Computed values

When Au at the In position in AlIn$_{3}$P$_{4}$ (P$\bar{4}$3m, no. 215) is calculated with the study of a defect (r²SCAN, against HSE06's band edges), the defect formation energy (DFE) with E$_{F}$ at the center of the band gap, under defect-favoring growth conditions is 1.62 eV.
We ran the study of a defect (r²SCAN+rVV10, against HSE06's band edges) on Cu at the As position in As$_{4}$GeTe$_{7}$ (P$\bar{3}$m1, no. 164) and found that its defect formation energy (DFE) with E$_{F}$ at the center of the band gap, under defect-favoring growth conditions is -0.29 eV.
When the Y interstitial in Ba$_{3}$La$_{4}$O$_{9}$ (R3, no. 146) is calculated with the study of a defect (r²SCAN, against HSE06's band edges), the defect formation energy (DFE) with E$_{F}$ at the center of the band gap, under defect-favoring growth conditions is -1.91 eV and the interstitial formation energy at mid-gap (elemental reference) is -3.51 eV.
When interstitial N in Sr3CaO4 (Pm-3m) is calculated with the study of a defect (r²SCAN, against HSE06's band edges), the defect formation energy (DFE) with E$_{F}$ at the center of the band gap, under defect-favoring growth conditions is 3.98 eV and the interstitial formation energy at mid-gap (elemental reference) is 2.95 eV.
When the H interstitial in ClISr (Pnma, no. 62) is calculated with the study of a defect (r²SCAN+rVV10, against HSE06's band edges), the defect formation energy (DFE) with E$_{F}$ at the center of the band gap, under defect-favoring growth conditions is 2.65 eV.
We ran the study of a defect (r²SCAN+rVV10, against HSE06's band edges) on Sn at the Sb position in BiSb$_{7}$Te$_{12}$ (C2/m, no. 12) and found that its defect formation energy (DFE) with E$_{F}$ at the center of the band gap, under defect-favoring growth conditions is -0.20 eV.
We ran the study of a defect (r²SCAN, against HSE06's band edges) on Pd on Y's site in Y3BiO6 (R-3) and found that its defect formation energy (DFE) with E$_{F}$ at the center of the band gap, under defect-favoring growth conditions is -0.88 eV.
When Ge at the As position in alacranite (As$_{8}$S$_{9}$) is calculated with the study of a defect (r²SCAN+rVV10, against HSE06's band edges), the defect formation energy (DFE) with E$_{F}$ at the center of the band gap, under defect-favoring growth conditions is 0.88 eV.
We ran the study of a defect (r²SCAN, against HSE06's band edges) on In on Si's site in 6H-SiC (P63mc) and found that its defect formation energy (DFE) with E$_{F}$ at the center of the band gap, under defect-favoring growth conditions is 3.48 eV.
When K at the Hg position in Cd$_{2}$HgO$_{3}$ (R$\bar{3}$m, no. 166) is calculated with the study of a defect (r²SCAN, against HSE06's band edges), the defect formation energy (DFE) with E$_{F}$ at the center of the band gap, under defect-favoring growth conditions is 2.59 eV and the defect formation energy E$_{f}$ (most stable site, E$_{F}$ at mid-gap, growth conditions favoring the defect) is 2.59 eV.
We ran the study of a defect (r²SCAN, against HSE06's band edges) on the Zn interstitial in BiO$_{4}$Ta (Pnna, no. 52) and found that its defect formation energy (DFE) with E$_{F}$ at the center of the band gap, under defect-favoring growth conditions is 0.66 eV and its interstitial formation energy at mid-gap (elemental reference) is -0.20 eV.
We ran the study of a defect (r²SCAN, against HSE06's band edges, with one trapped carrier's self-interaction removed) on In on Ge's site in Be2GeSiN4 (I-4) and found that its defect formation energy (DFE) with E$_{F}$ at the center of the band gap, under defect-favoring growth conditions is 2.60 eV.
When Pt on Se's site in δ-GaSe (P63mc) is calculated with the study of a defect (r²SCAN+rVV10, against HSE06's band edges), the defect formation energy (DFE) with E$_{F}$ at the center of the band gap, under defect-favoring growth conditions is 1.82 eV.
We ran the study of a defect (r²SCAN+rVV10, against HSE06's band edges) on the Na interstitial in Bi$_{2}$Se$_{5}$Sr$_{2}$ (P$\bar{3}$m1, no. 164) and found that its defect formation energy (DFE) with E$_{F}$ at the center of the band gap, under defect-favoring growth conditions is 0.24 eV and its interstitial formation energy at mid-gap (elemental reference) is -1.71 eV.
When the Na interstitial in Ag$_{2}$CuPS$_{4}$ (I$\bar{4}$, no. 82) is calculated with the study of a defect (r²SCAN, against HSE06's band edges), the defect formation energy (DFE) with E$_{F}$ at the center of the band gap, under defect-favoring growth conditions is 1.70 eV and the interstitial formation energy at mid-gap (elemental reference) is -0.50 eV.
When the P interstitial in Ba$_{3}$Mo$_{2}$O$_{9}$ (R$\bar{3}$c, no. 167) is calculated with the study of a defect (r²SCAN, against HSE06's band edges), the defect formation energy (DFE) with E$_{F}$ at the center of the band gap, under defect-favoring growth conditions is 2.59 eV and the interstitial formation energy at mid-gap (elemental reference) is -0.47 eV.